## non-crystalline InGaZnO4 formed by cooling at 270 kelvin per picosecond, O atom (bonded to 1 In and 2 Ga; 2.92 Å from the defect) at an O vacancy holding one H (charge +1; as H on metal; the missing O was bonded to 2 In and 1 Ga; nearest metals Ga at 1.9 Å, In at 2.3 Å, In at 2.6 Å, Zn at 2.8 Å and In at 3.1 Å)
HSE06 on r2SCAN geometries results
remark: such values missed their lab check; a learned potential made the glass
NQCC C_Q for ¹⁷O: 4.64 MHz